Formula	Space group	Functional	Formation energy [eV/atom]
NaAlTe₂	I-42d	r2SCAN+rVV10	-0.80